Q: What does GGA-PBEsol give for ScAu2Ga [Fm-3m]?
A: The DOS near EF (about ±0.2 eV) is 0.422 states/eV per atom, the Fermi-surface average of vF is 7.565 10⁵ m/s, the G_VRH is 15.63 GPa, the E_Hill is 44.99 GPa, the C11 is 129.7 GPa and the C12 is 121.0 GPa.

Task: estimate the DFT-LDA result for MgAl [Cmcm].
Answer: DOS near EF (about ±0.2 eV) 0.418 states/eV per atom